First-principles data

At the r2SCAN level, La<sub>3</sub>Li<sub>2</sub>O<sub>6</sub> [Fmmm, no. 69] (spin polarization neglected) shows a mean atomic volume of 12.9 Å³ per atom.
At the HSE06 level, HgCa<sub>2</sub>As<sub>2</sub> [Cmc2<sub>1</sub>, no. 36] shows a mean atomic volume of 25.5 Å³ per atom.